Relaxed structures from a DFT study of one V atom on free-standing monolayer 1H-WSe2 with O in place of one Se of the upper face

They can include metastable forms and reference structures, such as a clean host or a free molecule. Learned potentials proposed many of the starting structures, and made any amorphous part.

A slab (OSe53VW27, net moment 3 μB), relaxed in r2SCAN+rVV10:
82
Lattice="14.8463 8.5715 0 -14.8463 8.5715 0 0 0 17" pbc="T T F"
Se 0 17.136 6.214
Se -1.664 2.848 6.375
Se 1.662 2.849 6.374
Se -6.601 5.713 6.432
Se -3.303 5.708 6.425
Se -0.001 5.714 6.408
Se 3.301 5.708 6.425
Se 6.599 5.714 6.432
Se -11.544 8.578 6.38
Se -8.251 8.572 6.428
Se -4.95 8.568 6.436
Se -1.653 8.567 6.43
Se 1.652 8.567 6.431
Se 4.948 8.569 6.437
Se 8.25 8.573 6.428
Se 11.544 8.577 6.38
Se -9.892 11.429 6.416
Se -6.596 11.426 6.433
Se -3.294 11.423 6.427
Se -0.001 11.415 6.421
Se 3.291 11.425 6.428
Se 6.594 11.426 6.434
Se 9.89 11.428 6.417
Se -4.952 14.281 6.414
Se -1.642 14.275 6.396
Se 1.638 14.277 6.397
Se 4.949 14.281 6.414
W -0.001 3.78 8.044
W -13.267 9.481 7.981
W 13.267 9.48 7.981
W -0.003 15.331 7.986
W -3.291 3.787 8.075
W 3.289 3.787 8.074
W 6.596 3.806 8.094
W -11.56 6.676 8.061
W -8.259 6.666 8.091
W -4.948 6.659 8.098
W -1.649 6.652 8.087
W 1.647 6.652 8.087
W 4.946 6.659 8.098
W 8.257 6.667 8.091
W 11.558 6.674 8.061
W -9.921 9.526 8.076
W -6.604 9.521 8.099
W -3.299 9.523 8.099
W -0.001 9.515 8.093
W 3.296 9.523 8.1
W 6.602 9.521 8.099
W 9.92 9.525 8.076
W -4.941 12.384 8.092
W -1.642 12.386 8.078
W 1.639 12.388 8.08
W 4.938 12.385 8.092
W 8.248 12.378 8.094
O 0 0.032 9.064
Se -1.61 2.772 9.705
Se 1.609 2.772 9.704
Se -0.001 5.671 9.738
Se 9.918 5.725 9.749
Se -11.641 8.578 9.717
Se 11.642 8.577 9.719
Se 4.925 14.297 9.749
Se 4.933 2.847 9.751
Se -6.606 5.713 9.759
Se -3.29 5.686 9.752
Se 3.288 5.686 9.752
Se 6.603 5.713 9.759
Se -8.276 8.574 9.753
Se -4.951 8.567 9.764
Se -1.648 8.557 9.758
Se 1.646 8.557 9.759
Se 4.949 8.567 9.764
Se 8.274 8.574 9.754
Se -6.595 11.431 9.759
Se -3.287 11.442 9.759
Se -0.001 11.434 9.753
Se 3.284 11.443 9.76
Se 6.593 11.431 9.76
Se 9.912 11.418 9.751
Se -1.633 14.359 9.767
Se 1.627 14.364 9.767
V -0.013 16.155 10.786

A slab (OSe53VW27, net moment 3 μB), relaxed in r2SCAN+rVV10:
82
Lattice="14.8463 8.5715 0 -14.8463 8.5715 0 0 0 17" pbc="T T F"
Se 14.84 8.568 6.2
Se -1.667 2.846 6.362
Se 1.659 2.853 6.358
Se 4.952 2.86 6.401
Se -6.607 5.717 6.408
Se -3.309 5.707 6.404
Se -0.005 5.714 6.389
Se 3.3 5.709 6.407
Se 6.601 5.716 6.418
Se 9.905 5.72 6.414
Se -11.548 8.583 6.36
Se -8.254 8.576 6.408
Se -4.956 8.569 6.416
Se -1.658 8.567 6.408
Se 1.649 8.565 6.407
Se 4.943 8.569 6.418
Se 8.239 8.571 6.403
Se 11.541 8.578 6.376
Se -6.598 11.432 6.417
Se -3.307 11.421 6.4
Se -0.001 11.416 6.394
Se 3.287 11.427 6.407
Se 6.589 11.426 6.411
Se 9.885 11.433 6.395
Se -1.648 14.276 6.377
Se 1.628 14.28 6.367
Se 4.944 14.283 6.392
W -1.577 0.911 7.971
W 1.578 0.913 7.966
W -0.005 3.784 8.029
W 9.9 9.524 8.044
W -1.651 12.378 8.041
W 3.273 15.25 8.032
W -0.006 15.325 7.973
W -3.295 3.789 8.057
W 3.287 3.789 8.058
W 6.594 3.808 8.079
W -8.264 6.669 8.069
W -4.954 6.659 8.077
W -1.654 6.653 8.066
W 1.643 6.654 8.067
W 4.944 6.661 8.08
W 8.254 6.674 8.079
W 11.578 6.684 8.065
W -9.923 9.525 8.059
W -6.608 9.524 8.08
W -3.303 9.524 8.076
W -0.003 9.517 8.069
W 3.29 9.526 8.078
W 6.598 9.522 8.079
W -4.94 12.384 8.077
W 1.632 12.396 8.059
W 4.934 12.386 8.069
W 8.24 12.383 8.07
O 0.02 0.019 9.036
Se -1.61 2.779 9.697
Se 1.606 2.777 9.688
Se 4.93 2.848 9.734
Se -6.612 5.714 9.739
Se -3.295 5.688 9.733
Se -0.006 5.677 9.719
Se 3.285 5.69 9.734
Se 6.601 5.716 9.744
Se 9.922 5.729 9.736
Se -11.64 8.577 9.69
Se -8.277 8.573 9.734
Se -4.953 8.568 9.743
Se -1.651 8.56 9.735
Se 1.641 8.561 9.738
Se 4.943 8.571 9.744
Se 8.268 8.578 9.74
Se -6.597 11.432 9.744
Se -3.286 11.441 9.739
Se -0.01 11.436 9.724
Se 3.277 11.447 9.735
Se 6.588 11.434 9.737
Se 9.902 11.418 9.725
Se 4.912 14.301 9.722
Se 1.597 14.363 9.701
Se 11.648 8.579 9.758
Se -1.602 14.356 9.757
V -0.776 16.645 10.8

A slab (OSe53VW27, net moment 3 μB), relaxed in r2SCAN+rVV10:
82
Lattice="14.8463 8.5715 0 -14.8463 8.5715 0 0 0 17" pbc="T T F"
Se -0.001 17.14 6.009
Se -4.945 2.866 6.25
Se 4.942 2.866 6.25
Se -9.894 5.713 6.22
Se 9.892 5.713 6.219
Se -11.561 8.592 6.21
Se -8.261 8.579 6.245
Se 8.258 8.579 6.246
Se 11.559 8.592 6.21
Se -6.602 11.427 6.245
Se -3.297 11.427 6.237
Se -0.001 11.413 6.233
Se 3.295 11.427 6.237
Se 6.599 11.427 6.245
Se -1.638 14.277 6.192
Se 1.636 14.277 6.192
Se -1.631 2.862 6.287
Se 1.629 2.862 6.287
Se -6.597 5.719 6.253
Se -3.301 5.711 6.261
Se -0.001 5.692 6.309
Se 3.298 5.711 6.261
Se 6.594 5.719 6.253
Se -4.953 8.568 6.257
Se -1.653 8.562 6.262
Se 1.651 8.561 6.262
Se 4.95 8.568 6.257
W -13.308 9.431 7.827
W 13.306 9.431 7.827
W -0.001 15.337 7.8
W -3.312 3.811 7.925
W 3.309 3.811 7.925
W 6.601 3.81 7.914
W -8.263 6.67 7.904
W -4.95 6.665 7.928
W -1.674 6.666 7.937
W 1.672 6.666 7.937
W 4.948 6.665 7.928
W 8.261 6.67 7.904
W -9.924 9.528 7.906
W -6.609 9.526 7.915
W -3.303 9.535 7.916
W -0.001 9.526 7.921
W 3.3 9.535 7.917
W 6.606 9.526 7.915
W 9.921 9.528 7.906
W -4.943 12.389 7.899
W -1.638 12.395 7.888
W 1.635 12.395 7.888
W 4.941 12.389 7.899
W 8.243 12.381 7.914
W -3.283 15.241 7.861
W 3.281 15.242 7.861
W -0.002 3.799 7.986
O -0.001 17.103 8.861
Se -11.63 8.552 9.533
Se 11.628 8.552 9.533
Se -1.598 14.354 9.517
Se 1.595 14.354 9.517
Se -1.701 2.712 9.61
Se 1.698 2.712 9.61
Se -6.617 5.718 9.579
Se -3.31 5.702 9.608
Se 3.307 5.702 9.608
Se 6.615 5.718 9.579
Se -8.275 8.573 9.573
Se -4.957 8.58 9.583
Se -1.661 8.592 9.589
Se 1.659 8.592 9.589
Se 4.954 8.58 9.583
Se 8.273 8.573 9.573
Se -9.89 11.42 9.582
Se -6.589 11.436 9.574
Se 6.587 11.436 9.574
Se 9.887 11.42 9.582
Se -3.287 11.457 9.567
Se -0.001 11.452 9.567
Se 3.285 11.457 9.567
Se -4.918 14.299 9.554
Se 4.915 14.299 9.554
Se -0.001 5.806 9.661
V -0.002 3.777 10.991

A slab (OSe53VW27, net moment 3 μB), relaxed in r2SCAN+rVV10:
82
Lattice="14.8463 8.5715 0 -14.8463 8.5715 0 0 0 17" pbc="T T F"
Se -0.001 0.014 6.2
Se -4.961 2.872 6.394
Se -1.66 2.866 6.375
Se 1.658 2.866 6.375
Se 4.959 2.872 6.394
Se -9.898 5.727 6.39
Se -6.601 5.731 6.408
Se -3.304 5.731 6.4
Se -0.001 5.712 6.413
Se 3.302 5.731 6.4
Se 6.599 5.731 6.408
Se 9.896 5.727 6.39
Se -11.551 8.6 6.364
Se -8.252 8.59 6.405
Se -4.949 8.585 6.416
Se -1.649 8.576 6.416
Se 1.647 8.576 6.416
Se 4.947 8.585 6.416
Se 8.25 8.59 6.405
Se 11.548 8.6 6.364
Se -6.593 11.441 6.407
Se -3.294 11.438 6.407
Se -0.001 11.431 6.4
Se 3.292 11.438 6.407
Se 6.591 11.441 6.407
Se -1.641 14.288 6.359
Se 1.639 14.288 6.358
W -1.576 0.919 7.972
W 1.574 0.919 7.972
W -3.301 3.817 8.041
W 3.299 3.817 8.041
W -11.57 6.691 8.03
W 11.568 6.691 8.03
W -0.001 15.327 7.966
W -6.606 3.822 8.068
W -0.001 3.781 8.063
W 6.603 3.822 8.068
W -8.26 6.685 8.067
W -4.949 6.676 8.076
W -1.653 6.664 8.077
W 1.651 6.664 8.077
W 4.946 6.676 8.076
W 8.257 6.685 8.067
W -9.919 9.538 8.057
W -6.604 9.538 8.076
W -3.296 9.539 8.079
W -0.001 9.536 8.078
W 3.294 9.539 8.079
W 6.602 9.538 8.076
W 9.917 9.538 8.057
W -4.941 12.401 8.068
W -1.638 12.41 8.058
W 1.635 12.41 8.058
W 4.939 12.401 8.068
O -0.001 17.124 9.036
Se -4.939 2.868 9.724
Se 4.937 2.868 9.724
Se -9.929 5.745 9.72
Se -6.609 5.728 9.735
Se -3.297 5.702 9.738
Se -0.001 5.693 9.734
Se 3.294 5.702 9.738
Se 6.607 5.728 9.735
Se 9.927 5.745 9.72
Se -11.638 8.585 9.699
Se -8.274 8.589 9.734
Se -4.951 8.584 9.742
Se -1.65 8.575 9.743
Se 1.647 8.575 9.743
Se 4.949 8.584 9.742
Se 8.272 8.589 9.734
Se 11.636 8.585 9.699
Se -6.593 11.448 9.737
Se 6.591 11.448 9.737
Se -3.285 11.46 9.733
Se -0.001 11.457 9.733
Se 3.283 11.46 9.733
Se -1.601 14.37 9.689
Se 1.599 14.37 9.689
Se -1.611 2.781 9.756
Se 1.609 2.781 9.756
V -0.002 0.933 10.8

A slab (OSe53VW27, net moment 3 μB), relaxed in r2SCAN+rVV10:
82
Lattice="14.8463 8.5715 0 -14.8463 8.5715 0 0 0 17" pbc="T T F"
V -0.001 2.277 5.869
Se -0.001 0.003 7.462
Se -1.699 2.842 7.714
Se 1.696 2.842 7.714
Se -0.001 5.712 7.746
Se -11.539 8.573 7.728
Se 11.536 8.573 7.728
Se -1.632 14.27 7.739
Se 1.63 14.27 7.739
Se -6.605 5.714 7.8
Se -3.316 5.712 7.785
Se 3.313 5.712 7.785
Se 6.602 5.714 7.8
Se -8.251 8.571 7.792
Se -4.954 8.569 7.804
Se -1.655 8.564 7.793
Se 1.653 8.564 7.793
Se 4.951 8.569 7.804
Se 8.249 8.571 7.792
Se -9.877 11.433 7.781
Se -6.594 11.423 7.8
Se -3.296 11.423 7.791
Se -0.001 11.411 7.78
Se 3.294 11.423 7.791
Se 6.592 11.423 7.8
Se 9.875 11.433 7.781
Se -4.952 14.277 7.773
Se 4.95 14.277 7.773
W -13.295 9.459 9.311
W 13.293 9.459 9.311
W -0.001 15.347 9.345
W -3.313 3.795 9.446
W -0.001 3.779 9.385
W 3.311 3.795 9.446
W -1.649 6.643 9.443
W 1.647 6.643 9.443
W -9.923 9.527 9.436
W 9.921 9.527 9.436
W -1.635 12.389 9.439
W 1.633 12.389 9.439
W -3.275 15.243 9.403
W 3.272 15.243 9.403
W -8.264 6.666 9.456
W -4.952 6.661 9.466
W 4.949 6.661 9.466
W 8.262 6.666 9.456
W -6.606 9.521 9.467
W -3.298 9.523 9.464
W -0.001 9.515 9.455
W 3.296 9.523 9.464
W 6.604 9.521 9.467
W -8.243 12.377 9.463
W -4.939 12.384 9.456
W 4.936 12.384 9.456
W 8.241 12.377 9.463
O 14.845 8.57 10.341
Se -1.609 2.76 11.04
Se 1.607 2.76 11.04
Se -11.658 8.579 11.05
Se 11.655 8.579 11.05
Se -6.612 5.714 11.127
Se -3.291 5.688 11.118
Se -0.001 5.654 11.086
Se 3.289 5.688 11.118
Se 6.609 5.714 11.127
Se -1.647 8.549 11.117
Se 1.644 8.549 11.117
Se -8.284 8.573 11.118
Se -4.951 8.569 11.131
Se 4.948 8.569 11.131
Se 8.282 8.573 11.118
Se -9.909 11.416 11.119
Se -6.59 11.431 11.128
Se -3.28 11.445 11.12
Se -0.001 11.435 11.113
Se 3.277 11.445 11.12
Se 6.587 11.431 11.128
Se 9.907 11.416 11.119
Se -4.908 14.304 11.103
Se 4.905 14.304 11.103
Se -1.591 14.36 11.061
Se 1.588 14.36 11.061

A slab (OSe53VW27, net moment 5 μB), relaxed in r2SCAN+rVV10:
82
Lattice="14.8463 8.5715 0 -14.8463 8.5715 0 0 0 17" pbc="T T F"
Se -4.975 2.883 6.621
Se -1.653 2.978 6.583
Se 11.451 8.53 6.585
Se -0.06 0.044 6.74
Se 1.646 2.795 6.741
Se 4.935 2.87 6.709
Se -9.887 5.718 6.657
Se -6.597 5.743 6.651
Se 0.013 5.726 6.694
Se 3.287 5.688 6.713
Se 6.589 5.714 6.695
Se -3.307 5.761 6.66
Se -11.546 8.584 6.692
Se -8.239 8.594 6.674
Se -4.937 8.615 6.679
Se -1.645 8.596 6.694
Se 1.64 8.574 6.697
Se 4.927 8.555 6.68
Se 8.214 8.57 6.661
Se -0.009 11.449 6.709
Se 3.293 11.425 6.674
Se 6.584 11.429 6.652
Se -6.596 11.452 6.697
Se -3.274 11.469 6.713
Se -4.943 14.285 6.695
Se -1.589 14.335 6.741
Se 1.648 14.294 6.692
W -1.858 1.085 8.191
W -6.608 3.825 8.308
W -3.334 3.83 8.293
W -11.516 6.659 8.343
W -8.24 6.677 8.327
W -4.955 6.698 8.328
W -1.651 6.68 8.347
W 8.245 6.677 8.348
W 6.577 9.529 8.329
W 9.872 9.56 8.294
W 4.953 12.385 8.327
W -0.014 3.814 8.35
W 3.28 3.788 8.391
W 6.596 3.817 8.368
W 1.65 6.671 8.369
W 4.94 6.661 8.363
W 11.546 6.692 8.351
W -13.181 9.426 8.405
W -9.879 9.525 8.357
W -6.592 9.541 8.35
W 0.001 9.538 8.367
W 3.297 9.525 8.35
W -3.29 9.55 8.363
W -4.944 12.394 8.369
W -1.631 12.423 8.391
W 1.667 12.379 8.357
W 0.101 15.288 8.405
O -14.269 8.247 9.743
Se 1.598 2.784 10.048
Se -4.971 2.881 9.973
Se -1.68 2.913 10.01
Se -9.869 5.708 10.001
Se -6.596 5.723 9.986
Se -3.321 5.723 9.985
Se -0.007 5.722 10.019
Se 3.291 5.707 10.04
Se 6.601 5.727 10.026
Se 9.897 5.732 10.02
Se -11.48 8.542 10.035
Se -8.228 8.569 10.011
Se -4.945 8.586 10.014
Se -1.651 8.578 10.025
Se 1.653 8.582 10.029
Se 4.947 8.577 10.015
Se 8.24 8.602 9.985
Se 11.497 8.586 10.011
Se -9.895 11.423 10.037
Se -6.597 11.436 10.029
Se 0.016 11.444 10.037
Se 3.321 11.428 10.011
Se 6.601 11.438 9.987
Se -3.288 11.455 10.04
Se 1.718 14.257 10.035
Se -1.603 14.381 10.048
V -0.88 0.523 10.417

A slab (OSe53VW27, net moment 3 μB), relaxed in r2SCAN+rVV10:
82
Lattice="14.8463 8.5715 0 -14.8463 8.5715 0 0 0 17" pbc="T T F"
Se -14.688 8.539 6.643
Se -11.296 8.439 6.711
Se -3.268 5.906 6.84
Se 0.006 5.884 6.845
Se 8.038 8.428 6.814
Se 1.586 2.765 6.932
Se -1.612 3.03 6.866
Se 6.515 5.631 6.916
Se -6.514 5.667 6.922
Se 3.252 5.67 6.917
Se -8.155 8.527 6.904
Se 4.882 8.527 6.927
Se 11.376 8.459 6.857
Se -4.918 8.62 6.935
Se 1.651 8.615 6.929
Se -1.632 8.676 6.932
Se -9.918 11.378 6.892
Se -6.609 11.41 6.913
Se 3.333 11.418 6.902
Se 6.656 11.366 6.92
Se -3.283 11.481 6.935
Se 0.017 11.473 6.919
Se -5.018 14.24 6.916
Se 5.066 14.195 6.876
Se -1.605 14.333 6.888
Se 1.707 14.258 6.87
Se 10.019 11.336 6.998
W -12.905 9.195 8.404
V -0.289 1.563 8.451
W -11.422 6.626 8.504
W -9.853 9.45 8.539
W 0.081 15.336 8.478
W 3.273 3.738 8.557
W -0.01 4.104 8.565
W -3.207 4.178 8.589
W -8.173 6.616 8.567
W 4.887 6.609 8.59
W 8.134 6.604 8.584
W -4.904 6.708 8.598
W 1.637 6.7 8.591
W -1.628 6.776 8.6
W 9.568 9.206 8.575
W 6.548 9.449 8.589
W -6.576 9.528 8.591
W 3.289 9.54 8.592
W -3.279 9.589 8.605
W 0.019 9.589 8.599
W 11.901 10.209 8.552
W -8.287 12.309 8.581
W 5.003 12.326 8.571
W 8.301 12.331 8.584
W -4.98 12.37 8.59
W 1.696 12.393 8.564
W -1.614 12.458 8.583
W -3.325 15.17 8.557
O -14.554 8.525 9.461
Se 1.545 2.652 10.083
Se -1.579 2.952 10.245
Se 3.248 5.635 10.244
Se -6.541 5.669 10.247
Se 9.851 5.687 10.24
Se -8.21 8.527 10.233
Se -9.946 11.347 10.227
Se 10.023 11.327 10.159
Se 6.645 11.379 10.245
Se 0.032 11.506 10.249
Se 5.013 14.233 10.218
Se -1.551 14.428 10.203
Se 1.691 14.351 10.173
Se 6.517 5.623 10.256
Se 0.013 5.846 10.33
Se -11.442 8.454 10.258
Se 4.885 8.526 10.257
Se 11.418 8.465 10.254
Se -4.933 8.619 10.266
Se 1.656 8.611 10.264
Se -1.626 8.675 10.276
Se -6.62 11.414 10.265
Se 3.326 11.449 10.253
Se -3.274 11.506 10.256
Se -3.267 5.89 10.357
Se 8.054 8.431 10.354

A slab (OSe53VW27, net moment 3 μB), relaxed in r2SCAN+rVV10:
82
Lattice="14.8463 8.5715 0 -14.8463 8.5715 0 0 0 17" pbc="T T F"
Se -14.576 8.414 6.507
Se 1.681 2.85 6.917
Se -3.28 5.908 6.927
Se -11.406 8.534 6.862
Se 8.088 8.457 6.926
Se 1.751 14.182 6.863
Se -1.628 14.262 6.918
Se -1.619 2.907 7.039
Se -9.805 5.66 6.951
Se -6.533 5.685 7.025
Se 0.002 5.747 7.006
Se 3.291 5.689 6.994
Se 6.56 5.658 7.001
Se -8.184 8.547 6.968
Se 4.913 8.532 7.013
Se 11.519 8.519 7.039
Se -4.933 8.62 7.014
Se -1.621 8.632 7.001
Se 1.655 8.567 6.987
Se -9.877 11.402 6.963
Se -6.592 11.425 6.987
Se -3.282 11.448 6.994
Se 0.033 11.423 6.963
Se 3.351 11.385 6.968
Se 6.655 11.386 7.025
Se -4.977 14.267 7.006
Se -4.859 2.804 7.15
V -1.04 0.601 8.317
W -13.13 9.41 8.448
W 0.132 15.237 8.448
W 3.301 3.746 8.626
W 0.079 3.82 8.646
W -11.494 6.635 8.55
W -8.202 6.655 8.647
W -9.857 9.486 8.611
W 4.981 12.346 8.647
W -1.594 12.411 8.627
W 1.702 12.364 8.611
W -3.27 15.165 8.646
W -6.589 3.804 8.716
W -3.229 4.265 8.742
W 4.923 6.618 8.674
W 8.175 6.619 8.686
W -4.919 6.732 8.695
W 1.655 6.673 8.662
W -1.645 6.752 8.686
W 9.537 9.234 8.742
W -6.595 9.541 8.664
W 3.285 9.511 8.664
W 6.555 9.464 8.695
W -3.27 9.569 8.674
W 0.034 9.555 8.658
W -8.258 12.334 8.658
W -4.952 12.373 8.661
W -3.086 1.78 8.787
O -14.625 8.443 9.468
Se 1.648 2.687 10.238
Se -11.566 8.524 10.22
Se 1.681 14.325 10.22
Se -1.504 14.372 10.238
Se 3.274 5.643 10.318
Se 6.547 5.632 10.346
Se -9.891 5.71 10.276
Se -6.583 5.728 10.349
Se 0.028 5.724 10.323
Se 4.882 8.528 10.344
Se -8.245 8.556 10.316
Se -4.945 8.65 10.344
Se 1.65 8.572 10.337
Se -1.605 8.656 10.346
Se -9.913 11.365 10.303
Se -6.599 11.427 10.337
Se 3.314 11.433 10.316
Se 6.594 11.407 10.349
Se -3.25 11.486 10.318
Se 0.047 11.473 10.303
Se -4.944 14.256 10.323
Se -4.917 2.837 10.371
Se -1.604 2.996 10.389
Se 11.447 8.462 10.389
Se -3.284 5.96 10.493
Se 8.041 8.434 10.492

A slab (OSe53VW27, net moment 3 μB), relaxed in r2SCAN+rVV10:
82
Lattice="14.8463 8.5715 0 -14.8463 8.5715 0 0 0 17" pbc="T T F"
Se -0.002 16.737 5.722
V -0.001 0.823 7.533
Se -1.627 2.801 7.854
Se 1.625 2.801 7.854
Se -9.91 5.727 7.917
Se -6.605 5.717 7.923
Se -3.301 5.69 7.916
Se -0.001 5.706 7.893
Se 3.299 5.69 7.916
Se 6.603 5.717 7.923
Se 9.908 5.727 7.917
Se -11.59 8.579 7.917
Se -8.268 8.577 7.93
Se -4.949 8.578 7.92
Se -1.652 8.578 7.908
Se 1.65 8.578 7.908
Se 4.947 8.578 7.92
Se 8.266 8.577 7.93
Se 11.588 8.579 7.917
Se -9.892 11.416 7.919
Se -6.596 11.433 7.925
Se 6.594 11.432 7.925
Se 9.89 11.416 7.919
Se -3.284 11.461 7.913
Se -0.001 11.459 7.902
Se 3.282 11.461 7.913
Se -1.606 14.375 7.894
Se 1.604 14.376 7.894
W -0.001 15.51 9.487
W -6.596 3.809 9.588
W -3.287 3.761 9.575
W -0.001 3.782 9.553
W 3.285 3.761 9.575
W 6.594 3.809 9.588
W -11.571 6.695 9.574
W -8.259 6.67 9.59
W -4.944 6.663 9.58
W -1.645 6.654 9.564
W 1.643 6.654 9.564
W 4.942 6.663 9.58
W 8.257 6.67 9.59
W 11.569 6.695 9.574
W -13.296 9.423 9.588
W 13.294 9.424 9.588
W -9.929 9.527 9.597
W -6.603 9.526 9.588
W -3.293 9.542 9.576
W -0.001 9.54 9.568
W 3.291 9.542 9.576
W 6.601 9.526 9.588
W 9.926 9.527 9.597
W -4.939 12.395 9.581
W -1.627 12.435 9.568
W 1.625 12.435 9.568
W 4.937 12.395 9.581
O -0.001 0.033 10.672
Se -1.603 2.797 11.236
Se 1.601 2.797 11.236
Se -3.287 5.683 11.23
Se -0.001 5.688 11.222
Se 3.285 5.683 11.23
Se -4.938 8.576 11.243
Se -1.645 8.571 11.23
Se 1.643 8.571 11.23
Se 4.936 8.576 11.243
Se -6.592 11.435 11.249
Se 6.59 11.435 11.249
Se -3.272 11.463 11.237
Se -0.001 11.46 11.23
Se 3.27 11.463 11.237
Se -4.925 14.296 11.246
Se 4.923 14.297 11.246
Se -1.561 14.4 11.199
Se 1.559 14.4 11.199
Se -4.932 2.858 11.254
Se 4.93 2.858 11.254
Se -6.597 5.719 11.25
Se 6.595 5.719 11.25
Se -11.596 8.557 11.278
Se -8.261 8.576 11.254
Se 8.259 8.576 11.254
Se 11.594 8.557 11.278

A slab (OSe53VW27, net moment 3 μB), relaxed in r2SCAN+rVV10:
82
Lattice="14.8463 8.5715 0 -14.8463 8.5715 0 0 0 17" pbc="T T F"
Se -1.8 3.455 6.391
Se 0.17 16.906 6.789
Se 1.56 2.768 6.878
Se -3.376 5.9 6.948
Se 0.017 5.935 6.859
Se -11.486 8.522 6.93
Se 9.834 11.42 6.933
Se 1.739 14.172 6.935
Se 4.923 2.855 6.966
Se -9.861 5.696 6.997
Se 3.276 5.724 6.955
Se 6.59 5.72 7.004
Se 9.879 5.718 7.005
Se -6.602 5.755 6.997
Se -8.241 8.589 7.006
Se -4.961 8.649 7.025
Se 1.65 8.645 7.006
Se 4.948 8.571 6.992
Se 8.271 8.564 7.018
Se -1.669 8.682 7.018
Se -6.608 11.447 7.027
Se 3.319 11.414 7.022
Se 6.595 11.427 6.997
Se -3.291 11.489 7.067
Se -0.013 11.468 7.055
Se -1.661 14.314 7.131
Se 11.709 8.67 7.205
V -1.023 1.663 7.618
W -0.047 4.015 8.434
W -3.352 3.889 8.475
W -6.594 3.832 8.643
W 3.226 3.786 8.586
W -1.643 6.731 8.613
W 1.636 6.707 8.628
W 4.918 6.66 8.646
W -13.17 9.356 8.558
W -9.926 9.521 8.646
W 6.555 3.811 8.66
W -8.243 6.682 8.669
W -4.971 6.736 8.675
W 8.241 6.654 8.693
W -6.618 9.547 8.693
W 3.317 9.521 8.68
W 6.594 9.516 8.663
W -3.32 9.577 8.714
W 0.003 9.563 8.701
W 9.87 9.582 8.696
W -4.977 12.409 8.713
W -1.638 12.408 8.746
W 1.687 12.37 8.705
W 4.968 12.376 8.676
W 0.253 15.137 8.674
W 3.321 15.204 8.65
W 11.389 6.662 8.77
W 13.373 8.538 9.247
Se -1.607 2.636 9.822
O 0.353 16.869 9.816
Se 1.501 2.797 10.141
Se -4.897 2.935 10.274
Se 4.856 2.867 10.288
Se -9.873 5.715 10.334
Se -6.597 5.728 10.332
Se -3.277 5.699 10.251
Se -0.023 5.723 10.276
Se 3.247 5.67 10.277
Se 6.545 5.71 10.327
Se 4.951 8.547 10.333
Se -11.571 8.558 10.319
Se -8.284 8.588 10.336
Se -1.657 8.584 10.343
Se 1.657 8.57 10.339
Se 8.213 8.586 10.342
Se 6.626 11.43 10.326
Se 9.806 5.679 10.432
Se -4.968 8.604 10.373
Se -6.657 11.442 10.353
Se 0.019 11.445 10.392
Se 3.341 11.406 10.358
Se -3.313 11.47 10.395
Se 1.761 14.239 10.42
Se -1.6 14.41 10.359
Se 11.329 8.535 10.609

A slab (OSe53VW27, net moment 3 μB), relaxed in r2SCAN+rVV10:
82
Lattice="14.8463 8.5715 0 -14.8463 8.5715 0 0 0 17" pbc="T T F"
V -1.727 0.997 6.046
Se -14.731 8.504 7.229
Se 1.684 2.851 7.532
Se -1.657 2.963 7.474
Se 11.452 8.524 7.474
Se -1.627 14.258 7.532
Se -4.972 2.87 7.57
Se -9.888 5.708 7.593
Se -6.602 5.722 7.616
Se -3.311 5.731 7.599
Se 0.015 5.741 7.579
Se 3.308 5.714 7.609
Se 6.597 5.712 7.616
Se -11.522 8.583 7.554
Se -8.243 8.573 7.614
Se -4.95 8.575 7.626
Se -1.649 8.573 7.616
Se 1.658 8.574 7.62
Se 4.945 8.57 7.626
Se 8.227 8.572 7.599
Se -9.879 11.43 7.6
Se -6.597 11.42 7.62
Se -3.295 11.42 7.609
Se 0.007 11.411 7.6
Se 3.3 11.423 7.614
Se 6.589 11.427 7.616
Se -4.965 14.258 7.579
Se 1.652 14.257 7.554
W -1.54 0.889 9.039
W -13.284 9.472 9.133
W 0.001 15.338 9.133
W -3.315 3.793 9.233
W 0.029 3.792 9.198
W 3.297 3.785 9.25
W -11.564 6.676 9.221
W 9.904 9.545 9.233
W -1.63 12.394 9.25
W -3.27 15.22 9.198
W -6.598 3.808 9.27
W -8.259 6.669 9.277
W -4.947 6.665 9.284
W -1.643 6.653 9.263
W 1.652 6.659 9.272
W 4.949 6.66 9.286
W 8.263 6.667 9.263
W -9.911 9.527 9.261
W -6.602 9.522 9.291
W -3.294 9.525 9.286
W 0.003 9.521 9.282
W 3.299 9.527 9.291
W 6.6 9.522 9.284
W -8.245 12.379 9.282
W -4.941 12.382 9.272
W 1.64 12.39 9.261
W 4.941 12.389 9.277
O -0.015 0.008 10.112
Se -1.603 2.733 10.796
Se 11.678 8.592 10.796
Se -4.929 2.845 10.92
Se 1.607 2.761 10.863
Se 4.933 2.848 10.934
Se -9.936 5.736 10.926
Se -6.604 5.711 10.942
Se -3.284 5.676 10.926
Se 0.002 5.661 10.911
Se 3.29 5.681 10.936
Se 6.615 5.717 10.943
Se -11.652 8.582 10.871
Se -8.276 8.572 10.944
Se -1.644 8.554 10.943
Se 1.648 8.56 10.949
Se 8.288 8.577 10.926
Se -6.59 11.434 10.949
Se -0.001 11.446 10.934
Se 6.598 11.435 10.942
Se -3.276 11.452 10.936
Se 3.284 11.451 10.944
Se -4.902 14.31 10.911
Se -1.589 14.37 10.863
Se 1.588 14.37 10.871
Se -4.945 8.569 10.954
Se 4.952 8.568 10.954
